formula & space group & system & functional & remark & result \\
\hline
tetragonal V$_3$S$_2$ & I4/mmm & sheet, layer number N = 1 & r2SCAN+D3(BJ) & doubtful & density of states within about 0.2 eV of the Fermi energy 0.554 states/eV per atom \\
TaW3Mo2 & P4/mmm & Bi substituting for W (next to 4 Mo and 4 W), 1 in 12 & r2SCAN & - & length of lattice vector a 3.201 angstrom; cell length c 9.598 angstrom; avg. dopant–NN distance (8 neighbors) 2.833 angstrom; ΔV/V (per-atom volumes) 1.821 % \\
hexagonal ScZr$_3$In$_3$ (0001) & P6$_3$/m & film thickness 7.3 Å & r2SCAN+rVV10 & - & calculated bandgap energy 0.00 eV \\
tetragonal PtGaAl$_4$ & I4$_1$/amd & - & PBEsol & - & C$_{33}$ 166.7 GPa; C$_{44}$ 70.31 GPa; Voigt-Reuss-Hill Poisson ratio ν$_{VRH}$ 0.274; longitudinal wave velocity of the polycrystalline aggregate 5.496 km/s; transverse acoustic velocity v$_T$ in polycrystalline form 3.067 km/s; Debye temperature Θ$_D$ from the average sound velocity 391.4 K \\
TmC₃O₆H₃ & R3m & - & PBEsol & - & density of states within about 0.4 eV of the Fermi energy 0.412 states/eV per atom; spin polarisation of the electronic states near the Fermi level -91.09 %; maximum spin magnetic moment on a single atom 1.804 Bohr magnetons \\
triclinic NbSi$_7$N$_8$O$_4$ & P1 & middle pair & PBEsol & - & net μ$_{spin}$ per cell 2 Bohr magnetons; maximum spin magnetic moment on a single atom 0.453 Bohr magnetons; energy change ΔE on forming the pair from isolated defects -0.306 eV \\
LaBi$_3$ & - & (100) film, thickness ≈ 9 Å, indexed as {110} in the underlying tetragonal cell, Pb substituted for the outermost Bi & HSE06 & - & WF 3.47 eV \\
monoclinic Cu$_4$Zn$_8$Sn & C2/m & neutral Sn antisite on the Cu site, 26-atom supercell & HISS & - & density of states within about 0.4 eV of the Fermi energy 0.252 states/eV per atom \\
triclinic LaMo$_{11}$Ir$_4$ & P1 & dopants on mutually distant sites & MS1 & doubtful: it includes the strain energy of another functional's geometry & energy change ΔE on forming the pair from isolated defects -0.633 eV \\
tetragonal BaAg$_2$Zn$_2$ & I4/mmm & Hg substitutional on Zn, site fraction 1/10 & SCAN+rVV10 & - & density of states within about 0.4 eV of the Fermi energy 0.457 states/eV per atom \\
CaAu$_3$Zn$_3$ & - & (0001) film, ~10 Å thick, indexed on the ordered crystal's axes, outermost Ca replaced by Sr & HSE06 & - & calculated bandgap energy 0.00 eV \\
Ca2Pd4Ga3Sn & P-4m2 & neutral Sn-on-Pd antisite (site 2 of 3), 30-atom cell & HSE06 & - & density of states within about 0.4 eV of the Fermi energy 0.363 states/eV per atom \\
lithium niobite (LiNbO$_2$) & - & Mg substitutional on Nb, site fraction 1/8 & r2SCAN & doubtful: the moment doesn't fit the electron count, so bands are partly filled on this k-mesh & net μ$_{spin}$ per cell 1.362 Bohr magnetons; maximum spin magnetic moment on a single atom 0.284 Bohr magnetons \\
monoclinic Zr$_3$O$_2$Se$_3$Te & Cm & - & r2SCAN+D3(BJ) & - & mass per unit volume 5.085 g/cc; mean nearest-neighbour (NN) spacing 2.355 angstrom; length of lattice vector a 15.07 angstrom; b 3.527 angstrom; cell length c 8.764 angstrom; β (conventional cell) 110.1 deg \\
monoclinic Al$_2$Ga$_3$NP$_4$ & C2 & - & TASK & - & reciprocal of the direction-averaged inverse hole effective mass 0.381 m0 \\
monoclinic Ti$_2$HgBr$_4$ & C2/m & - & r2SCAN & - & lowest optical phonon frequency at Γ (imaginary shown as negative) 10.02 cm⁻¹ \\
CsAgBr2 & - & (100) film, about 10 Å thick, with Cu for the outermost Ag & PBEsol & - & mean nearest-neighbour (NN) spacing 2.755 angstrom; out-of-plane distance between the outermost atoms 7.833 angstrom; minimum distance d$_{min}$ from a substitution site to any atom in the rest of the slab 2.305 angstrom \\
monoclinic Ag$_2$Te$_3$Mo$_3$O$_{16}$ & C2 & neutral O vacancy (site 3 of 8), relative to the pure elements, supercell of 24 atoms & PBEsol & - & ΔE$_f$ 2.94 eV \\
CrGe & - & (10-10) film, ~12 Å thick, outermost Ge replaced by Pb & PBEsol & - & WF 4.16 eV \\
rhombohedral SrLaAsSe & R3m & P substitutional on Se, site fraction 1/7 & r2SCAN0 & - & maximum spin magnetic moment on a single atom 0.089 Bohr magnetons \\
tetragonal MgCdZnO$_3$ & P$\bar{4}$m2 & neutral Zn antisite on the Mg site, 48-atom supercell & r2SCAN+D3(BJ) & - & calculated max. energy gap near E$_F$ 1.118 eV; calculated energy gap between occupied and unoccupied states 1.118 eV \\
Ta2NbW5 & Pmm2 & neutral W-on-Ta antisite (12-fold site), 32-atom cell, from the pure elements & PET-MAD-S 1.6 (machine-learned potential) & - & ΔE$_f$ 0.03 eV \\
Sn5O6 & P21/c & F substituting for O (site 2 of 3), 1 in 24 & r2SCAN+rVV10 & - & net μ$_{spin}$ per cell 1 Bohr magnetons; maximum spin magnetic moment on a single atom 0.067 Bohr magnetons \\
Ta3Mo & C2/m & (100) surface, 4.6 Å film & EAM (force field) & - & surface energy 2.06 J/m^2 \\
Ta3Mo8 & C2/m & (001) surface, 11.9 Å film & r2SCAN+rVV10 & - & WF 3.94 eV \\
beta-W & - & Pd on a lattice site (12-fold site), site fraction 1/32 & r2SCAN & - & length of lattice vector a 5.047 angstrom; avg. dopant–NN distance (12 neighbors) 2.826 angstrom; ΔV/V (per-atom volumes) -0.432 % \\
RbNbOBr4 & C2 & Ba substituting for Rb, 1 in 4 & rVV10 & - & net μ$_{spin}$ per cell 1 Bohr magnetons; maximum spin magnetic moment on a single atom 0.210 Bohr magnetons \\
rhombohedral LiRuO$_3$ & R$\bar{3}$c & - & PBEsol & - & C$_{33}$ 232.7 GPa; C$_{44}$ 96.05 GPa; Voigt-Reuss-Hill Poisson ratio ν$_{VRH}$ 0.291; longitudinal wave velocity of the polycrystalline aggregate 7.397 km/s; transverse acoustic velocity v$_T$ in polycrystalline form 4.018 km/s; Debye temperature Θ$_D$ from the average sound velocity 629.3 K \\
tetragonal ScPd$_7$As$_2$ (100) & I4/mmm & film thickness 6.0 Å & r2SCAN & - & surface energy 1.32 J/m^2 \\
orthorhombic CoNiAl$_3$ & Imm2 & - & LDA & - & density of states within about 0.2 eV of the Fermi energy 0.610 states/eV per atom \\
trigonal BaSbAs (11$\bar{2}$0) & P3m1 & film thickness 12.0 Å & r2SCAN & - & WF 3.20 eV \\
pyrite-type RhO$_2$ (110) & - & film thickness 10.2 Å & r2SCAN & - & density of states within about 0.2 eV of the Fermi energy 0.725 states/eV per atom \\